DFT results

With DFT (r2SCAN), we obtain for a Zr atom occupying a Ti lattice site in tetragonal perovskite PbTiO3 a QTAIM charge of the Zr atom with the defect in the 0 charge state of 2.61 e. Calculations on an O atom (neighbours Ga at 1.81 Å (which has 5 O), Zn at 2.01 Å (4 O), In at 2.09 Å (6 O), In at 2.48 Å (6 O)) in amorphous In-Ga-Zn oxide (In:Ga:Zn = 3:1:2) (defect-free, quenched sample 2, 1 eV broadening, energy scale calibrated to ZnO's measured peak) with LAK with a full core hole on r2SCAN geometries (remark: such values missed their lab check; a learned potential made the glass) yield a X-ray absorption onset E_onset at the O K edge (0.25 Mb criterion) of 532.29 eV, an O K-edge XAS centroid (528–548 eV) of 538.92 eV, an energy of the 1st of 4 peaks in the oxygen K-edge X-ray absorption spectrum of 535.7 eV, an O K-edge XAS peak position (peak 2 of 4) of 539.5 eV, an O K-edge XANES peak position (peak 3 of 4) of 541.9 eV and a position of the 4th of 4 absorption peaks at the O K edge of 544.8 eV. With DFT (r2SCAN), we obtain for a freestanding [100]-oriented nanowire, 1.35 nm in diameter, of CuAl2 in I4/mcm (60-atom Al40Cu20 repeat unit) (remark: partly reconstructed from the ideal cut) an average bond length change upon relaxation from the ideal cut of -0.9 % and a maximum internuclear distance across the wire of 12.5 Å. With PBEsol on r2SCAN+rVV10 geometries, we obtain for a shorted capacitor of wurtzite Al0.67Sc0.33N (0001) between Al(111) electrodes (8 cation planes thick, ordered alloy with zigzag chains of the rarer cation, fcc Al strained to fit the film, abrupt single-domain model, with 1/3 N removed and 1/3 O added for each outermost cation at its top interface, polarized toward the top interface) (remark: not checked against measurements; an electrode reconstructed; a band edge may be pinned at the Fermi level; an electrode reconstructed in the reference capacitor) a change in the top electron barrier on going from the stoichiometric to the off-stoichiometric interface of -0.63 eV. Calculations on the gas-phase ion-pair formation e⁻ + TeH(SMe) → Te(SMe)⁺ + H⁻ + e⁻ with PBE0-D3(BJ)//ωB97X-D3(BJ) (remark: not checked against measurements; a ground state's spin is unsure) yield a thermodynamic threshold energy at 0 K of 10.01 eV. Calculations on an O atom (bonded to 3 In; 3.28 Å from the defect) at an O vacancy holding one H (charge -1; as H on metal; the missing O was bonded to 1 In, 1 Ga and 1 Zn; nearest metals In at 1.6 Å, Ga at 1.7 Å, Zn at 2.5 Å, Zn at 2.7 Å and Ga at 3.7 Å) in amorphous InGaZnO4 with DFT (r2SCAN) (remark: such values missed their lab check; a learned potential made the glass; metals trap two of the electrons, and in HSE06 such forms are almost never as stable as charge +1) yield a ¹⁷O quadrupole coupling C_Q (eQV_zz/h) of 5.53 MHz and a ηQ of 0.41. Calculations on one Cu atom filling a single Si vacancy 1.6 Å beneath the Ni/Si-terminated (010) facet of NiSi (indices refer to a cell with b < a < c) with RPBE on rescaled rev-vdW-DF2 geometries (remark: the same calculation in rev-vdW-DF2 missed its lab check on pure metals) yield a substitutional energy of Cu at the Si site (μ_Cu and μ_Si from the pure solids) of 1.15 eV and an E_segr from a like site at 5.0 Å depth to this site (negative if exothermic) of -0.03 eV. With transition-state theory on optB88-vdW//r2SCAN+rVV10, we obtain for the reaction [C2H5O]* + Ru(tmm)(CO)3 → [C2H5O]Ru(tmm)(CO)2* + CO (Ru(tmm)(CO)3 = tricarbonyl(trimethylenemethane)ruthenium) at a full inhibitor layer of ethanol (bound by EtOH → C2H5O* + ½ H2; 5.7 per nm²) on bare ruthenium(0001) (supercell area 1.57 nm², p_gas = 10 Pa) (remark: not checked against measurements; from a constrained structure, not a true saddle; with estimated vibrations) a log k (base 10, k in s⁻¹) for the surface reaction from the adsorbed state at 250 °C of -23.5. Calculations on one tungsten atom on an unsupported 1H-MoSe2 monolayer with a pair of selenium vacancies stacked directly above one another in the two faces (adsorption configuration, supercell of 79 atoms excluding the adatom) with r2SCAN+rVV10 yield a highest occupied level relative to vacuum on the atom side of -4.96 eV and an absolute LUMO level on the vacuum scale, atom side of -4.25 eV. Calculations on the gas-phase reaction MoCl4(NCMe)2 → MoCl3(NCMe)2 + Cl (NCMe: acetonitrile) with a collision-limit estimate on PBE0-D3(BJ) (remark: not checked against measurements; a ground state's spin is unsure) yield a log₁₀ of the upper-bound high-pressure-limit rate coefficient in s⁻¹ at 200 °C of -14.0, a log₁₀ of the upper-bound high-pressure-limit rate coefficient in s⁻¹ at 300 °C of -8.6 and a log₁₀ of the upper-bound high-pressure-limit rate coefficient in s⁻¹ at 400 °C of -4.9. With ωB97M-V/C-PCM//B3LYP-D4, we obtain for the aqueous cleavage of the Si-O bond of Si(OH)2-O in the ring Si(OH)2O(Si(OH)2O) (a cluster model of strained SiO2) by water (in neat water with 3 additional explicit waters, associative route) (remark: this method missed its lab check) a ΔG‡ at 25 °C (maximum rise in G from the reactants or any prior minimum) of 20.5 kJ/mol and a log10 k (Eyring, per bond, k in s⁻¹, 25 °C, pure water) of 9.2. With hybrid DFT (HSE06), we obtain for an O vacancy near the interface of amorphous Al2O3 on amorphous In3GaZn2O8 (2.8 Å into the amorphous In3GaZn2O8 from interface 2, at a site bonded to 1 Ga + 1 In + 1 Zn) (remark: one site in one model; this method missed its lab check) an isotropic In-115 hyperfine coupling constant of the atom with the largest spin density, charge state +1 of 2803.5 MHz. With a mean-field microkinetic model on r2SCAN+rVV10//rev-vdW-DF2 (worse than guessing on published processes), we obtain for thermal ALD of Al3Ti on Al-terminated Al3Ti(110) from TiBr4, then Al(C2H5)3 (doses: 10 Pa for 2 s then 100 Pa for 10 s, with 5 s purges) (remark: this model missed its lab check; saturation is unsure, as dense layers rebuild the surface; etching, with solid C favoured; that may be false, as this functional puts deposition too far uphill; the amount may depend on the film's assumed reach; the co-reactant alone keeps depositing its own metal) a net Al deposition per ALD cycle at 400 °C of -8.3 atoms/nm² and a net Ti deposition per ALD cycle at 400 °C of -2.8 atoms/nm². With r2SCAN + Boltzmann transport with a constant relaxation time, we obtain for CaPdCd2 in Pnma (r²SCAN geometry, c < a < b setting) (remark: this method missed its lab check on Hall coefficients for a constant mean free path; the mean Hall coefficient's sign depends on the scattering that is assumed) an initial slope dρ_H/dB of the ordinary Hall resistivity for B ∥ a at 295 K (negative if electron-like) of -2.73 ×10⁻¹⁰ m³/C, a 295 K ordinary Hall coeff. (low field, B along b, − for electrons, + for holes) of -0.931 ×10⁻¹⁰ m³/C, an ordinary Hall coefficient R0 in the low-field limit (T = 295 K, H ∥ c, negative for electrons) of 2.54 ×10⁻¹⁰ m³/C and a 295 K ordinary Hall coeff. (low field, avg. over directions, − for electrons, + for holes) of -0.374 ×10⁻¹⁰ m³/C. Calculations on SiC (polytype 3C, space group F-43m, dopant Sn, C-site dopant occupancy 3.7%, concentration 1.8×10²¹ cm⁻³) (non-SOC calculation, ordered array of neutral impurities, host at its undoped r2SCAN lattice constants) with HSE06 on r2SCAN geometries (remark: not checked against measurements) yield a free-carrier-to-dopant ratio n_free/N_dop (carriers in host bands) of 0.00, a calculated undoped host band gap of 2.224 eV and a calculated HOMO–LUMO gap of the doped supercell over the sampled k-points of 0.640 eV. With rev-vdW-DF2, we obtain for clean TiN(100) with adsorbed BCl3 (non-dissociative adsorption, θ = 0.86 nm⁻²) a shortest Cl_ads–Ti_surf bond distance of 2.50 Å.